According to PBE (216 sites), the negatively charged NV center in cubic SiC strained by (−0.8%, −0.8%, 0%) has a spin-Hamiltonian parameter D of 1054 MHz, an isotropic hyperfine coupling of ¹³C at C1 of 57.4 MHz and a ¹³C dipolar hyperfine coupling b at C1 of 21.6 MHz.